DFT results

We ran r2SCAN+rVV10+SOC on Bi substituting for Ag in Pd2AgCuIn (R3m) (1 in 7) and found that its density of states within about 0.4 eV of the Fermi level is 0.454 states/eV per atom. When the Va$_{\mathrm{Zr}}$ (q = 0) defect (next to 3 Si and 4 Zn) in orthorhombic Zr$_{2}$ZnSi (Amm2) (supercell size: 28 atoms) is calculated with HISS, the density of states within about 0.4 eV of the Fermi level is 0.468 states/eV per atom. When the Pb$_{\mathrm{Al}}$ defect in tetragonal ordered Mg$_{3}$Ga$_{0.5}$Al$_{0.5}$ (P4/mmm) (substitution level 1/4) is calculated with SCAN+rVV10, the density of states within about 0.4 eV of the Fermi level is 0.385 states/eV per atom. When the Hf$_{\mathrm{Y}}$ defect in tetragonal YSc$_{2}$Al (P4/mmm) (substitution level 1/8) is calculated with OFR2, the density of states within about 0.4 eV of the Fermi level is 1.225 states/eV per atom. When a neutral N vacancy in Hf2N (Pnnm) (24-atom cell) is calculated with HSE12s, the density of states within about 0.4 eV of the Fermi level is 0.363 states/eV per atom. When orthorhombic MnCr$_{3}$Ga$_{2}$ (Amm2) is calculated with TASK, the density of states within about 0.4 eV of the Fermi level is 0.672 states/eV per atom. We ran DFT-HSE06 on cubic Sc$_{3}$SiC (Pm-3m) and found that its density of states within about 0.4 eV of the Fermi level is 0.366 states/eV per atom, its shear modulus (Hill average) is 98.11 GPa, its Young's modulus (Hill average) is 230.1 GPa, its elastic constant C11 is 274.7 GPa, its elastic constant C12 is 38.28 GPa and its elastic constant C44 is 86.61 GPa. When the F$_{\mathrm{i}}$ (q = 0) defect in rhombohedral CaLa$_{2}$CoO$_{6}$ (R-3) (supercell size: 30 atoms) is calculated with DFT-PBEsol, the density of states within about 0.4 eV of the Fermi level is 0.374 states/eV per atom, the spin polarisation near the Fermi level is -70.01 %, the net spin moment of the cell is 2 μB and the largest spin moment on one atom is 0.570 μB. We ran r2SCAN+D3(BJ) on the I$_{\mathrm{Se}}$ defect (site 6 of 6) in trigonal HfTiSSe$_{3}$ (P3m1) (substitution level 1/18) and found that its density of states within about 0.4 eV of the Fermi level is 0.341 states/eV per atom. We ran DFT-r2SCAN on the Ta$_{\mathrm{Bi}}$ defect in tetragonal La$_{2}$BiO$_{2}$ (I4/mmm) (substitution level 1/5) and found that its density of states within about 0.4 eV of the Fermi level is 0.344 states/eV per atom. When hexagonal SrHg$_{3}$ (P6$_{3}$/mmc) is calculated with optB88-vdW, the density of states within about 0.4 eV of the Fermi level is 0.473 states/eV per atom. When the Va$_{\mathrm{As}}$ (q = 0) defect in cubic Yb$_{4}$As$_{3}$ (supercell size: 28 atoms) is calculated with DFT-HSE06, the density of states within about 0.4 eV of the Fermi level is 0.269 states/eV per atom. When the Pt$_{\mathrm{Pd}}$ defect in orthorhombic SrPdAuGa$_{2}$ (Cmme) (substitution level 1/6) is calculated with DFT (LDA), the density of states within about 0.4 eV of the Fermi level is 0.489 states/eV per atom. When the Au$_{\mathrm{Pt}}$ defect in A15 Mo$_{3}$Pt (Pm-3n) (substitution level 1/8) is calculated with DFT-HSE06, the density of states within about 0.4 eV of the Fermi level is 0.770 states/eV per atom. We ran DFT-HSE06 on the Ti$_{\mathrm{Pt}}$ (q = 0) defect (site 3 of 3) in monoclinic Ti$_{4}$CoPt$_{3}$Si$_{4}$ (Pm) (supercell size: 24 atoms) and found that its density of states within about 0.4 eV of the Fermi level is 0.400 states/eV per atom. We ran optB88-vdW on the Va$_{\mathrm{Lu}}$ (q = 0) defect (next to 6 Se) in cubic ordered LuSe$_{0.75}$S$_{0.25}$ (Pm-3m) (supercell size: 32 atoms) and found that its density of states within about 0.4 eV of the Fermi level is 0.430 states/eV per atom.